Q: What does r2SCAN+rVV10 on rescaled r2SCAN geometries give for the V_Ta–O complex in tantalum heminitride (#162) (O uptake from H2O with H2 evolution, at a site bordered by 5 Ta and 2 N, counting the cost of creating the vacancy by moving one Ta to its elemental phase) (remark: not checked against measurements)?
A: The solution energy E_sol excluding zero-point energy is 1.68 eV and the E_sol incl. r2SCAN ZPE is 1.46 eV.

Q: What does RPBE on rescaled r2SCAN geometries give for the V_Ti–B complex in titanium trialuminide (#139) (B next to 5 Al and 3 Ti, host Al displaced off the lattice sites, including the vacancy's formation, B taken from α-rhombohedral B, removed Ti referred to the pure element) (remark: not checked against measurements; a site further from the vacancy may bind it more)?
A: The solution energy E_sol excluding zero-point energy is 3.23 eV.

Q: What does HSE06 on r2SCAN geometries give for an extra Mo atom in amorphous TiO2 (charge +5, Fermi level at mid-gap, mean over cells' lowest sites) (remark: not checked against measurements; a learned potential made the glass)?
A: The solution energy (atomic Mo reference) is -10.21 eV.

Q: What does RPBE on rescaled r2SCAN geometries give for Cl trapped at a vacancy of Al in OsAl (Pm-3m) (Cl next to 4 Al and 3 Os, one Os atom moved from its own site to a site of Al, including the vacancy's formation, Cl taken from Cl2 gas, removed Al referred to the pure element) (remark: not checked against measurements)?
A: The solution energy E_sol excluding zero-point energy is 4.69 eV and the E_sol incl. r2SCAN ZPE is 4.71 eV.

Q: What does r2SCAN give for a single Rh impurity atom in fluorosilicate glass (FSG) (SiOF) with 7% F (charge +1, Fermi level at the gap centre, ⟨lowest-energy site⟩ averaged over the simulation cells) (remark: not checked against measurements; the glass is a bond-switching model)?
A: The solution energy referenced to bulk Rh is 3.72 eV and the solution energy (atomic Rh reference) is -1.69 eV.

Task: estimate the r2SCAN result for the V_Rh–B complex in rhodium aluminide (#221) (B coordinated by 8 Al and 6 Rh, vacancy formation energy included, B referenced to α-rhombohedral boron and removed Rh to elemental Rh) (remark: not checked against measurements).
Answer: solution energy E_sol excluding zero-point energy 4.59 eV

Q: What does RPBE on rescaled r2SCAN geometries give for the V_Ni–S complex in nickel monoaluminide (#221) (S coordination: 8 Al + 6 Ni, vacancy E_f included, S ref.: H2S with H2 evolved, Ni ref.: pure element) (remark: not checked against measurements)?
A: The solution energy E_sol excluding zero-point energy is 2.80 eV and the E_sol incl. r2SCAN ZPE is 2.70 eV.

Q: What does r2SCAN give for an interstitial copper atom in tungsten semicarbide (#162) (remark: not checked against measurements)?
A: The solution energy of Cu relative to bulk Cu is 3.37 eV.

Task: estimate the PBE0-D3(BJ) on r2SCAN+rVV10 geometries result for one Ne atom in low-density amorphous SiO2 (min.-energy site, 1 cell, d(center–nearest atom) = 2.91 Å in pristine glass, min. contact d(Ne···O) = 2.93 Å) (remark: not checked against measurements; the glass is a bond-switching model).
Answer: energy of solution from the gas phase (negative if energetically favourable) -0.06 eV

Q: What does optB86b-vdW on r2SCAN geometries give for a tungsten-for-ruthenium substitution in TiRu (#221) (rich limits from the elemental reference phases or the onset of spontaneous vacancy formation, neglecting secondary compound phases) (remark: not checked against measurements)?
A: The W impurity formation energy in the Ru-rich limit, referenced to bulk W is 1.24 eV and the W impurity formation energy in the Ti-rich limit, referenced to bulk W is -0.28 eV.

Task: estimate the rev-vdW-DF2 on r2SCAN+rVV10 geometries result for one triplet O2 molecule in amorphous Si4O5N2 (at one cell's lowest site, centred 2.67 Å from the nearest atom of the undisturbed glass, closest contact O to O 2.77 Å) (remark: not checked against measurements; a learned potential made the glass; the search can miss sites where the gas takes an electron or reacts).
Answer: energy of solution from the gas phase (negative if energetically favourable) -0.12 eV

Q: What does PBEsol on r2SCAN geometries give for an indium-for-aluminum substitution in scandium trialuminide (#221) (remark: not checked against measurements)?
A: The heat of solution of indium (references: bulk In and bulk Al) is 0.39 eV.

Task: estimate the PBE0-D3(BJ) on r2SCAN+rVV10 geometries result for one N2 molecule in phosphosilicate glass with one P to eight Si (modelled as Si32P4O74) (at one cell's lowest site, centred 3.21 Å from the nearest atom of the undisturbed glass, closest contact N to O 3.08 Å) (remark: not checked against measurements; the glass is a bond-switching model).
Answer: energy of solution from the gas phase (negative if energetically favourable) -0.32 eV

Q: What does PBE0-D3(BJ) on r2SCAN+rVV10 geometries give for one NO molecule in Si42C10O64 model of amorphous silicon oxycarbide containing 9 at.% carbon and no hydrogen (min.-energy site, 1 cell, d(center–nearest atom) = 3.04 Å in pristine glass, min. contact d(N···O) = 2.99 Å) (remark: not checked against measurements; the glass is a bond-switching model; the search can miss sites where the gas takes an electron or reacts)?
A: The energy of solution from the gas phase (negative if energetically favourable) is -0.31 eV.

Task: estimate the r2SCAN result for an excess Ru atom dissolved in P-doped SiO2 glass with P:Si of 1:8 (q = 0, average of the lowest-energy sites of the cells) (remark: not checked against measurements; the glass is a bond-switching model).
Answer: solution energy referenced to bulk Ru 4.18 eV and solution energy (atomic Ru reference) -2.09 eV

Q: What does PBEsol on r2SCAN geometries give for a-SiOₓ, x = 1.5, with a single Ru interstitial (charge -1, Fermi level at the gap centre, ⟨lowest-energy site⟩ averaged over the simulation cells) (remark: not checked against measurements; the glass is a bond-switching model)?
A: The solution energy referenced to bulk Ru is 2.25 eV and the solution energy (atomic Ru reference) is -5.52 eV.

Task: estimate the DD-PBE0 on r2SCAN geometries result for a single Bi impurity atom in fluorosilicate glass (FSG) (SiOF) with 7% F (charge +2, Fermi level at the gap centre, ⟨lowest-energy site⟩ averaged over the simulation cells) (remark: not checked against measurements; the glass is a bond-switching model).
Answer: solution energy (atomic Bi reference) 1.28 eV

Q: What does r2SCAN on r2SCAN+rVV10 geometries give for one H2O molecule in Al3O3N with an amorphous structure (min.-energy site, 1 cell, d(center–nearest atom) = 2.11 Å in pristine glass, min. contact d(H···O) = 1.58 Å) (remark: not checked against measurements; a learned potential made the glass; for the intact gas, which may also react with the glass)?
A: The energy of solution from the gas phase (negative if energetically favourable) is 0.04 eV.

Q: What does DD-PBE0 on r2SCAN geometries give for a single Ru impurity atom in fluorosilicate glass (FSG) (SiOF) with 7% F (q = 0, average of the lowest-energy sites of the cells) (remark: not checked against measurements; the glass is a bond-switching model)?
A: The solution energy (atomic Ru reference) is -0.01 eV.

Q: What does r2SCAN+rVV10 on r2SCAN geometries give for an extra Mo atom in silicon-rich hydrogenated amorphous silicon nitride (SiN:H) with 13% H (charge +4, Fermi level at mid-gap, mean over cells' lowest sites) (remark: not checked against measurements; the glass is a bond-switching model; charge or spin leaves the guest in some cells)?
A: The solution energy referenced to bulk Mo is 8.25 eV and the solution energy (atomic Mo reference) is 2.26 eV.

Q: What does rev-vdW-DF2 on r2SCAN+rVV10 geometries give for one N2 molecule in hydrogenated amorphous silicon carbonitride (SiCN:H) with 39% H (modelled as Si36N22C28H54) (at one cell's lowest site, centred 3 Å from the nearest atom of the undisturbed glass, closest contact N to H 2.77 Å) (remark: not checked against measurements; the glass is a bond-switching model)?
A: The energy of solution from the gas phase (negative if energetically favourable) is -0.31 eV.

Q: What does r2SCAN give for a-SiOₓ, x = 1.5, with a single Mg interstitial (charge +2, Fermi level at the gap centre, ⟨lowest-energy site⟩ averaged over the simulation cells) (remark: not checked against measurements; the glass is a bond-switching model; the glass settled further in some cells)?
A: The solution energy referenced to bulk Mg is 1.61 eV and the solution energy (atomic Mg reference) is -0.10 eV.

Q: What does r2SCAN on r2SCAN+rVV10 geometries give for one H2 molecule in hydrogenated amorphous silicon (a-Si:H) containing 10% hydrogen (H12Si108 supercell) (most stable location in one simulation box, center-to-nearest-atom distance in undisturbed glass: 2.51 Å, shortest H···H contact: 2.24 Å) (remark: not checked against measurements; a learned potential made the glass; bonds of the glass change)?
A: The energy of solution from the gas phase (negative if energetically favourable) is 0.26 eV.

Task: estimate the r2SCAN on r2SCAN+rVV10 geometries result for one He atom in amorphous Zr2Al2O7 (at one cell's lowest site, centred 2.55 Å from the nearest atom of the undisturbed glass, closest contact He to O 2.57 Å) (remark: not checked against measurements; a learned potential made the glass).
Answer: energy of solution from the gas phase (negative if energetically favourable) 0.17 eV

Q: What does RPBE on r2SCAN geometries give for an interstitial manganese atom in dimolybdenum nitride (#141) (remark: not checked against measurements; the host's order may not be its lowest; the perfect host can distort, which makes this less sure; the ideal crystal is unstable in this method; a lower, rearranged form of the interstitial may be missing)?
A: The solution energy of Mn relative to bulk Mn is 3.76 eV.

Q: What does rev-vdW-DF2 on r2SCAN+rVV10 geometries give for one N2 molecule in amorphous organosilicate dielectric (SiCOH) averaging 0.33 methyl groups per silicon atom (simulated as Si30C10O55H30) (min.-energy site, 1 cell, d(center–nearest atom) = 2.51 Å in pristine glass, min. contact d(N···H) = 2.62 Å) (remark: not checked against measurements; the glass is a bond-switching model; a structure isn't fully relaxed)?
A: The energy of solution from the gas phase (negative if energetically favourable) is -0.22 eV.

Task: estimate the r2SCAN result for a silicon-for-niobium substitution in niobium subnitride (#162) (rich limits from the elemental reference phases or the onset of spontaneous vacancy formation, neglecting secondary compound phases) (remark: not checked against measurements).
Answer: Si impurity formation energy in the Nb-rich limit, referenced to bulk Si 2.81 eV and Si impurity formation energy in the N-rich limit, referenced to bulk Si 1.23 eV

Q: What does optB86b-vdW on r2SCAN geometries give for Ta on Ru's site in RuAl (Pm-3m) (remark: not checked against measurements)?
A: The heat of solution of tantalum (references: bulk Ta and bulk Ru) is 0.63 eV.

Task: estimate the r2SCAN result for amorphous SiOCN with 11% H and one added Ru atom (charge +1, Fermi level at the gap centre, ⟨lowest-energy site⟩ averaged over the simulation cells) (remark: not checked against measurements; the glass is a bond-switching model).
Answer: solution energy referenced to bulk Ru 4.12 eV and solution energy (atomic Ru reference) -2.15 eV

Task: estimate the r2SCAN result for amorphous HfSiO4 with one added Cu atom (charge +1, Fermi level at the gap centre, ⟨lowest-energy site⟩ averaged over the simulation cells) (remark: not checked against measurements; a learned potential made the glass).
Answer: solution energy referenced to bulk Cu 0.66 eV and solution energy (atomic Cu reference) -3.24 eV

Q: What does PBEsol on rescaled RPBE geometries give for interstitial C in Co (Fm-3m) (ferromagnetic, most stable site, C next to 6 Co, C taken from CH4 with release of H2) (remark: the same calculation in RPBE missed its lab check on heats of solution)?
A: The solution energy E_sol excluding zero-point energy is 1.53 eV and the dissolution energy with RPBE zero-point correction is 0.99 eV.

Q: What does HSE06 on r2SCAN geometries give for one excess Bi atom in hydrogenated a-SiCN at 39 at.% H (charge +1, Fermi level at the gap centre, ⟨lowest-energy site⟩ averaged over the simulation cells) (remark: not checked against measurements; the glass is a bond-switching model; the glass settled further in some cells)?
A: The solution energy (atomic Bi reference) is 0.33 eV.